DFT results

When the triclinic B8 F12 O8 Si1(1̄12) surface (space group No. 1) is calculated with r²SCAN, the surface energy γ is 0.12 J m-2.
When monoclinic Ag1 Cu1 Hg1 I6 Zn1 (space group No. 5) is calculated with r2SCAN+rVV10, the volumetric mass density is 5.77 g/cm^3, the energy relative to the most stable decomposition products is 23 meV/atom and the cohesive energy of the solid is 2.22 eV/atom.
We ran r²SCAN on half-Heusler LiCdAs and found that its e-ph coupling parameter for 0.1 doped holes per atom using the r²SCAN functional is 0.22, its Allen–Dynes log-average phonon frequency (0.1 holes/atom, r2SCAN) is 16.4 meV, its superconducting critical temperature T_c at a hole doping of 0.1 per atom (anisotropic theory, r2SCAN) is 0.0 K and its superconducting T_c at 0.1 holes/atom (r2SCAN) is 0.0 K.
When cubic Ca1 N4 Zr3 (space group No. 221) is calculated with r²SCAN, the width of the transparency window above the lowest plasmon is 0.30 eV, the spectral width of the hyperbolic region is 0.00 eV, the chroma in the L*a*b* color space is 55, the CIELAB L* is 60, the CIELAB a* is 53 and the b* color value (+ yellow, − blue) is 15.
When Nd4Zn12PbSnGe4 (space group Pm) is calculated with r²SCAN (remark: 4f moments left out), the net magnetic moment μ is 0.00 μ_B/atom.
When orthorhombic Co1 Ga1 Ge4 Re2 (space group No. 34) is calculated with GGA-PBEsol, the net magnetic moment μ is 0.00 μ_B/atom.
We ran r²SCAN on the hexagonal lutetium monobismuthide(112̄2) surface (space group No. 187) and found that its surface energy γ is 0.64 J m-2.
When La2(SeO3)2(SeO4) (space group C2/c) is calculated with r²SCAN, the net magnetic moment μ is 0.00 μ_B/atom.
When trigonal Al2 O9 Rh4 (space group No. 165) is calculated with HSE, the calculated smallest valence-to-conduction band separation at the same k-point is 3.32 eV, the calculated E_g (with SOC) is 3.25 eV, the volumetric mass density is 6.88 g/cm^3 and the energy relative to the most stable decomposition products is 65 meV/atom.
We ran r²SCAN on the orthorhombic Hf1 Pt1 Ru1 Sb2 Zr1(011) surface (space group No. 25) (remark: may be polar) and found that its surface energy γ is 1.70 J m-2.
We ran r²SCAN on rhombohedral Cu1 Ir3 Y2 (space group No. 166) and found that its cell volume per atom is 17.4 Å³/atom.
We ran r²SCAN on the (0001) surface of Ti2Be2C3 (space group R-3m) and found that its surface energy γ is 1.88 J m-2.
When A15 Nb₃Os (space group No. 223) is calculated with r2SCAN with the coupling to phonons, the r2SCAN Sommerfeld coefficient is 10.34 mJ/(mol K²).
We ran r²SCAN on orthorhombic Sn4 Sr1 (space group No. 63) and found that its B_0 is 45 GPa.
We ran r²SCAN on trigonal Cr1 O6 W1 Y1 (space group No. 149) (remark: the magnetic order is undecided) and found that its largest atomic magnetic moment is 2.39 μ_B, its volume magnetization μ_0M is 0.00 T and its min(E_non-FM) − E_FM is 0.0 meV per magnetic atom.
When tetragonal Ga2 Sn1 Te4 (space group No. 79) is calculated with r2SCAN+rVV10, the volumetric mass density is 5.80 g/cm^3 and the cohesive energy of the solid is 3.11 eV/atom.